First-principles data

When ZnPtO3 [R3c] is calculated with HSE06, the formation energy from the elements is -0.86 eV/atom.